{"formula": "intermetallic TaPt2", "sg": "I4/mmm, tetragonal", "case": "(110) slab, 11.9 Å film", "xc": "r2SCAN+SOC", "work function [eV]": 4.98}
{"formula": "In3B2P2As3", "sg": "Cm", "xc": "DFT-r2SCAN", "density of states within about 0.4 eV of the Fermi level [states/eV per atom]": 0.040}
{"formula": "intermetallic Mg4Ag5Bi", "sg": "P4/mmm, tetragonal", "case": "(110) slab, 9.5 Å film", "xc": "r2SCAN+D4+SOC", "work function [eV]": 3.96}
{"formula": "barium calcium sulfide (Ba2CaS3)", "sg": "P-3m1, trigonal", "case": "Sb_S defect (next to 3 Ba and 3 Ca), 1 in 12", "xc": "DFT-r2SCAN", "net spin moment of the cell [μB]": 0.997, "largest spin moment on one atom [μB]": 0.293}
{"formula": "intermetallic Co2Ni2Cu", "sg": "P-3m1, trigonal", "xc": "EAM (force field)", "lowest optical phonon at the zone centre (negative if imaginary) [cm⁻¹]": 78.05}
{"formula": "Rh4CuNiAl6", "sg": "C2/m", "xc": "DFT-HSE06", "energy of mixing from Rh2CuAl3 and Rh2NiAl3 in the Cmmm structure [meV/atom]": 1.477}
{"formula": "Ga3AlPAs3", "sg": "P3m1, trigonal", "case": "(11-20) slab, 5.9 Å film", "xc": "AM05", "ionization potential [eV]": 5.31}
{"formula": "L1₂-ordered Pt3Ag", "case": "(311) slab, 7.1 Å film", "xc": "optB88-vdW", "work function [eV]": 5.25}
{"formula": "Cd2SSe", "sg": "I4_1/amd, tetragonal", "case": "(110) slab, 7.8 Å film", "xc": "HISS", "remark": "doubtful: this k-mesh is coarse for a metal", "ionization potential [eV]": 5.85}
{"formula": "intermetallic MnFe2Pt8", "sg": "C2/m, monoclinic", "case": "(100) slab, 13.3 Å film", "xc": "PBEsol+DMFT", "theoretical band gap [eV]": 0.00}
{"formula": "barium yttrium cobalt phosphide (BaYCo4P4)", "sg": "P4/mmm, tetragonal", "case": "(101) slab, 7.0 Å film", "xc": "DFT-r2SCAN", "density of states within about 0.2 eV of the Fermi level [states/eV per atom]": 0.530}
{"formula": "Ag4TeO4S", "sg": "P2_13, cubic", "case": "Ti_Ag defect (6-fold site), 1 in 16", "xc": "DFT-HSE06", "net spin moment of the cell [μB]": 1, "largest spin moment on one atom [μB]": 0.862}